Calculated properties

compound, case, method, remark, result
"Sn-doped AlSb (F-43m, 5.4×10²⁰ cm⁻³, 3.12% of Al sites substituted)", "regular array of uncharged dopant atoms, r2SCAN+rVV10-optimized cell of the undoped host, spin-orbit effects omitted", LAK on r²SCAN geometries, not checked against measurements; its carriers are neither clearly free nor bound, energy separation of the L valley from the lowest conduction band minimum in the undoped crystal 0.216 eV; height of the zone-center valley above the bottom of the conduction band in the pure host 0.706 eV
"Ca-doped GaAs (F-43m, 3.4×10²⁰ cm⁻³, 1.56% of Ga sites substituted)", "periodic dopants in the neutral charge state, lattice vectors of the r2SCAN-relaxed undoped host, spin-orbit effects omitted", DFT (r2SCAN), not checked against measurements, energy separation of the L valley from the lowest conduction band minimum in the undoped crystal 0.410 eV; dopant-induced change in the L-valley offset from the conduction band edge 0.000 eV